DFT results

r²SCAN+rVV10 gives C8H20Br2N2 (P21/c, #14) a field gradient Vzz (N) of -0.66 ×10²¹ V/m², a field gradient's asymmetry (N) of 0.37, a quadrupole coupling size (N) of 0.326 MHz, a highest NQR line (N) of 0.274 MHz, a field gradient Vzz (Br) of -1.48 ×10²¹ V/m² and a field gradient's asymmetry (Br) of 0.49.
DFT (r2SCAN) predicts that CsSc(SO4)2 (P-3m1, #164) has a field gradient Vzz (Cs) of 3.49 ×10²¹ V/m², a field gradient's asymmetry (Cs) of 0.00, a quadrupole coupling size (Cs) of 0.289 MHz, a highest NQR line (Cs) of 0.062 MHz, a field gradient Vzz (Sc) of 0.49 ×10²¹ V/m² and a field gradient's asymmetry (Sc) of 0.00.
r²SCAN+rVV10 gives K2TcI4Cl2 (C2/m, #12) a field gradient Vzz (K) of -0.79 ×10²¹ V/m², a field gradient's asymmetry (K) of 0.32, a quadrupole coupling size (K) of 1.15 MHz, a highest NQR line (K) of 0.582 MHz, a field gradient Vzz (Tc) of -5.35 ×10²¹ V/m² and a field gradient's asymmetry (Tc) of 0.03.
DFT (r2SCAN) gives HfTiNi2Ge4 (P4mm, #99) a field gradient Vzz (Hf) of -3.30 ×10²¹ V/m², a field gradient's asymmetry (Hf) of 0.00, a quadrupole coupling size (Hf) of 269 MHz, a highest NQR line (Hf) of 57.5 MHz, a field gradient Vzz (Ti) of -1.59 ×10²¹ V/m² and a field gradient's asymmetry (Ti) of 0.00.
r²SCAN+rVV10 gives C13H8Br2O (Ccc2, #37) a field gradient Vzz (O) of -17.9 ×10²¹ V/m², a field gradient's asymmetry (O) of 0.22, a quadrupole coupling size (O) of 11.1 MHz, a highest NQR line (O) of 3.29 MHz, a field gradient Vzz (Br) of 73.9 ×10²¹ V/m² and a field gradient's asymmetry (Br) of 0.12.
DFT (r2SCAN) gives Y11Ni4Zn9 (Cmmm) a field gradient Vzz (Ni) of 7.30 ×10²¹ V/m², a field gradient's asymmetry (Ni) of 0.59, a quadrupole coupling size (Ni) of 28.6 MHz and a highest NQR line (Ni) of 15.1 MHz.
DFT (r2SCAN) gives LaMn2Al9 (P6/mmm, #191) a field gradient Vzz (La) of -5.10 ×10²¹ V/m², a field gradient's asymmetry (La) of 0.00, a quadrupole coupling size (La) of 25.4 MHz, a highest NQR line (La) of 5.45 MHz, a field gradient Vzz (Mn) of 2.53 ×10²¹ V/m² and a field gradient's asymmetry (Mn) of 0.00.
r²SCAN+rVV10 predicts that LaFeC (Fmmm, #69) has a field gradient Vzz (C) of -0.23 ×10²¹ V/m² and a field gradient's asymmetry (C) of 0.07.
DFT (r2SCAN) gives Sc3Zn7Al2 (R-3m, #166) a field gradient Vzz (Al) of -0.95 ×10²¹ V/m², a field gradient's asymmetry (Al) of 0.03, a quadrupole coupling size (Al) of 3.38 MHz and a highest NQR line (Al) of 1.01 MHz.
r²SCAN+rVV10 predicts that Ba4TiP4 (P42/nmc, #137) has a field gradient Vzz (Ba) of 4.68 ×10²¹ V/m², a field gradient's asymmetry (Ba) of 0.64, a quadrupole coupling size (Ba) of 26.7 MHz, a highest NQR line (Ba) of 14.2 MHz, a field gradient Vzz (Ti) of 0.98 ×10²¹ V/m² and a field gradient's asymmetry (Ti) of 0.00.
DFT (r2SCAN) gives Sc3PdS (Cmcm, #63) a field gradient Vzz (S) of -0.48 ×10²¹ V/m², a field gradient's asymmetry (S) of 0.69, a quadrupole coupling size (S) of 0.799 MHz and a highest NQR line (S) of 0.430 MHz.
DFT (r2SCAN) predicts that Sr2Pd4Bi3As (P-4m2, #115) has a field gradient Vzz (Sr) of -0.18 ×10²¹ V/m², a field gradient's asymmetry (Sr) of 0.25, a quadrupole coupling size (Sr) of 1.33 MHz, a highest NQR line (Sr) of 0.220 MHz, a field gradient Vzz (As) of -8.82 ×10²¹ V/m² and a field gradient's asymmetry (As) of 0.00.